Simulation summary

Formula  System  Theory  Remark  Wave number (harmonic) [cm^-1]
a-SiO2 surface at a coverage of 4.1 OH/nm²  band of the Mo-Cl stretch of Cl bonded to Mo (one mode per cell) at the reacting site after the step O-H* + O-MoCl4* → (O)2MoCl3* + HCl (earlier: MoCl5 binds at O-H and loses Cl as HCl), 1.5 nm² supercell  rev-vdW-DF2  such values missed their lab check in r2SCAN+rVV10; one small patch, and a learned potential made the glass; another conformer than in r2SCAN+rVV10; the product may have lower forms; less sure, as it couples to atoms that were held  384